Simulation summary

We ran r2SCAN on Rh<sub>2</sub>NiSn (I4/mmm, #139) and found that its mass density is 11 g/cm³.

When face-centered cubic tin is calculated with r2SCAN, the mass density is 7.21 g/cm³. Experimentally, Sn (white (β), I41/amd) has a density of 7.28 g/cm³ (298 K).

We ran r2SCAN on BaWO<sub>4</sub> (barium tungstate) (Cmcm, #63) and found that its mass density is 7.53 g/cm³. In experiments on BaWO4 (tetragonal, I41/a), the density is 6.35 g/cm³.

When Ca<sub>3</sub>Fe<sub>2</sub>O<sub>7</sub> (Cmc2<sub>1</sub>, #36) is calculated with r2SCAN+U, the mass density is 4.16 g/cm³.

We ran r2SCAN on SrRhSi<sub>2</sub> (Cmcm, #63) and found that its mass density is 5.13 g/cm³.

When La<sub>2</sub>Ag<sub>3</sub>ZnIn<sub>4</sub> (P-4m2, #115) is calculated with r2SCAN, the mass density is 7.74 g/cm³.

We ran r2SCAN+rVV10 on NH4TiOF3 (Pma2) and found that its mass density is 2.61 g/cm³.

We ran r2SCAN on Ir2 La8 Rh1 Ru1 (#10) and found that its mass density is 7.12 g/cm³.

When ZnIn<sub>2</sub>CrF<sub>6</sub> (I4/mmm, #139) is calculated with r2SCAN+U, the mass density is 5.20 g/cm³.

When Rh<sub>2</sub>PdPt<sub>6</sub> (C2/m, #12) is calculated with r2SCAN, the mass density is 18.1 g/cm³.

We ran r2SCAN+rVV10 on C7H12AgNO3S (C2) and found that its mass density is 2.00 g/cm³.

When NbNi<sub>14</sub>Al (P4/mmm, #123) is calculated with r2SCAN, the mass density is 8.86 g/cm³.

When BaFeIrO<sub>6</sub> (P312, #149) is calculated with r2SCAN+U, the mass density is 5.95 g/cm³.

When AgGaOS (P2<sub>1</sub>/c, #14) is calculated with r2SCAN, the mass density is 5.11 g/cm³.

When C<sub>4</sub>H<sub>14</sub>Cl<sub>2</sub>N<sub>2</sub>O (C2/c, #15) is calculated with r2SCAN+rVV10 (remark: elastically unstable), the mass density is 1.48 g/cm³.

When Rb<sub>3</sub>U<sub>3</sub>Ge<sub>2</sub>O<sub>13</sub> (P-62c, #190) is calculated with r2SCAN+U, the mass density is 6.19 g/cm³.

We ran r2SCAN on La<sub>3</sub>Nb<sub>2</sub>N<sub>5</sub>Se<sub>2</sub> (I4/mmm, #139) and found that its mass density is 6.76 g/cm³.

We ran r2SCAN+U on VSi<sub>2</sub>O<sub>6</sub> (C2/c, #15) and found that its mass density is 3.30 g/cm³.

We ran r2SCAN on La<sub>8</sub>Co<sub>3</sub>Rh<sub>2</sub> (C2/m, #12) and found that its mass density is 6.57 g/cm³.

We ran r2SCAN+rVV10 on BaLaMnSe3 (Cmcm) (remark: elastically unstable) and found that its mass density is 5.55 g/cm³.

When Sr<sub>8</sub>ZnSn<sub>2</sub> (C2/m, #12) is calculated with r2SCAN, the mass density is 3.76 g/cm³.

When LaNiPtSn<sub>2</sub> (P2<sub>1</sub>/m, #11) is calculated with r2SCAN, the mass density is 9.70 g/cm³.

When Ag1 N1 Sc3 (#140) is calculated with r2SCAN, the mass density is 4.97 g/cm³.

When Ba3AlO5 (I4/mcm) is calculated with r2SCAN, the mass density is 5.66 g/cm³.

We ran r2SCAN on WCr<sub>4</sub>Pt (F-43m, #216) and found that its mass density is 12.8 g/cm³.

When SrBiBS<sub>4</sub> (C2/m, #12) is calculated with r2SCAN+rVV10, the mass density is 4.49 g/cm³.

When MnCo2Ni9 (P4/mmm) is calculated with r2SCAN, the mass density is 8.95 g/cm³.

We ran r2SCAN on AuSn (I4/mmm, #139) (remark: elastically unstable) and found that its mass density is 11.2 g/cm³. Experiment gives AuSn (NiAs type, P63/mmc) a density of 11.6 g/cm³.

We ran r2SCAN on FeTi<sub>4</sub>S<sub>8</sub> (C2/m, #12) and found that its mass density is 3.57 g/cm³.

We ran r2SCAN on Ca<sub>4</sub>IrPd (C2/c, #15) (remark: elastically unstable) and found that its mass density is 4.66 g/cm³.

When Ba2CuSi2O7 (C2/c) is calculated with r2SCAN, the mass density is 4.67 g/cm³.

When CuMoF<sub>6</sub> (I4/mmm, #139) is calculated with r2SCAN+U, the mass density is 3.63 g/cm³.